Computed values

| compound | system | theory | remark | O vacancy filling energy relative to ½Cl<sub>2</sub> (q = 0 empty, q = +1 filled, E<sub>F</sub> at the CBM, negative if exothermic) [eV] | O vacancy filling energy relative to ½Cl<sub>2</sub> (q = +2 empty, q = +1 filled, E<sub>F</sub> at the CBM, negative if exothermic) [eV] |
|---|---|---|---|---|---|
| single Cl-for-O substitution in a low-density model of amorphous InGaZnO<sub>4</sub> at 5.24 g/cm³ | 3-fold O site, pre-defect distances 1.81/1.86 Å to Ga and 2.00 Å to Zn | DFT-r2SCAN | a learned potential made the glass; not checked against measurements; one site in one model | -2.21 | -3.00 |